[transition-state theory on optB88-vdW//r2SCAN+rVV10] methylated amorphous SiO2 (a model of SiOCH), with 2.8 Si-CH3 and 1.4 OH per nm², reaction O-H* + Hf(NO3)4 → O-Hf(NO3)3* + HNO3, 1.45 nm² cell, gas at 10 Pa (remark: r2SCAN+rVV10 missed its lab check on sticking probabilities; one patch of a glass that a learned potential made; the saddle covers only an earlier part of the step; the slab may have a lower form): activation energy of the reaction from the adsorbed state, from the local Arrhenius slope at 250 °C = 0.38 eV, log10 of the surface reaction rate constant relative to the adsorbed state, k in s⁻¹, T = 250 °C = 8.9, base-10 logarithm of the reactive sticking coefficient, 250 °C = -0.5